crystal, symmetry, functional, lattice parameter a [Å], c-axis lattice parameter [Å], density ρ [g/cm³], average nearest-neighbour interatomic distance [Å], minimum distance from Cs to any other atom [Å], expt.
Cs2Se, P63/mmc, PBE, 6.067, 8.210, 4.376, 3.688, 3.503, Cs2Se (phase not stated): density 4.39 g/cm³ (pycnometric)